First-principles data

SCAN run on B6P (boron subphosphide) [R-3m], B_i^{×}, 28-atom simulation cell, P-rich chemical potentials (remark: doubtful: it includes the strain energy of another functional's geometry) finished: ΔEf = 5.7 eV